Simulation summary

[DFT-r2SCAN] Bi4Ag4Ba3 in Immm: magnetic moment per atom = 0.0 Bohr magnetons per atom
[DFT-r2SCAN] NiGa2Se4 in C2: magnetic moment per atom = 0.0 Bohr magnetons per atom
[DFT-r2SCAN] ErAsSe in Pnma (remark: 4f moments left out): magnetic moment per atom = 0.0 Bohr magnetons per atom
[HSEsol] RuTeSe in P2_13: magnetic moment per atom = 0.0 Bohr magnetons per atom
[DFT-r2SCAN] Sc4BiTe3 in P6_3/mmc: magnetic moment per atom = 0.0 Bohr magnetons per atom
[DFT-r2SCAN] Ti23Zn12GeO60 in Cm: magnetic moment per atom = 0.0 Bohr magnetons per atom
[DFT-r2SCAN] InCu16Ni47 in I4/mmm (remark: the magnetic order is undecided): magnetic moment per atom = 0.4 Bohr magnetons per atom
[DFT-r2SCAN] CoPu3 in Cmcm: magnetic moment per atom = 0.0 Bohr magnetons per atom
[r²SCAN+rVV10] NpHg2O4 in P2_1/c: magnetic moment per atom = 0.0 Bohr magnetons per atom
[r²SCAN+rVV10] Lu2GeTe in R-3m: magnetic moment per atom = 0.0 Bohr magnetons per atom
[DFT-PBEsol] GaAu2 in Cmc2_1: magnetic moment per atom = 0.0 Bohr magnetons per atom
[r²SCAN+rVV10] VIr2Te2 in Pbam: magnetic moment per atom = 0.0 Bohr magnetons per atom
[DFT-r2SCAN] InCu5Sc12 in Immm: magnetic moment per atom = 0.0 Bohr magnetons per atom
[r²SCAN+rVV10] Al6Ge5 in R-3c: magnetic moment per atom = 0.0 Bohr magnetons per atom
[DFT-r2SCAN] MoLa6O12 in R-3: magnetic moment per atom = 0.0 Bohr magnetons per atom
[DFT-r2SCAN] Ti5Cs2O11 in C2/m: magnetic moment per atom = 0.0 Bohr magnetons per atom
[DFT-r2SCAN] IrSi29N40 in P1 (remark: the magnetic order is undecided): magnetic moment per atom = 0.0 Bohr magnetons per atom
[DFT-r2SCAN] GeMoO2 in R-3m: magnetic moment per atom = 0.0 Bohr magnetons per atom
[DFT-r2SCAN] La16Pd31B32C16Sb in I-42m: magnetic moment per atom = 0.0 Bohr magnetons per atom
[DFT-r2SCAN] Y2Ba9Si6O24 in R-3: magnetic moment per atom = 0.0 Bohr magnetons per atom
[r²SCAN+rVV10] ZrCl4 in Pca2_1: magnetic moment per atom = 0.0 Bohr magnetons per atom
[r²SCAN+rVV10] Cu2AgSbTe4 in I-42m: magnetic moment per atom = 0.0 Bohr magnetons per atom
[DFT-HSE06] CuGePS in Pca2_1: magnetic moment per atom = 0.0 Bohr magnetons per atom
[HSE06+D3] SnCdAg2Te4 in I-42m: magnetic moment per atom = 0.0 Bohr magnetons per atom
[DFT-r2SCAN] Nb4ON3 in I4/mmm: magnetic moment per atom = 0.0 Bohr magnetons per atom
[r²SCAN+rVV10] Al8Pd4Sr in I4/mmm: magnetic moment per atom = 0.0 Bohr magnetons per atom
[r²SCAN+U] TiFeLi2O4 in Cm: magnetic moment per atom = 0.0 Bohr magnetons per atom
[HSEsol] NbZrO4F in Cc: magnetic moment per atom = 0.0 Bohr magnetons per atom
[HSEsol] CuLa3GeSe7 in P6_3: magnetic moment per atom = 0.0 Bohr magnetons per atom
[DFT-r2SCAN] Ga2Ba6O in P2_1/c (remark: the magnetic order is undecided): magnetic moment per atom = 0.1 Bohr magnetons per atom
[DFT-r2SCAN] ZnTi3B4 in Pmmm: magnetic moment per atom = 0.0 Bohr magnetons per atom
[DFT-r2SCAN] Mn4Sr7O13 in P2_1/c: magnetic moment per atom = 0.0 Bohr magnetons per atom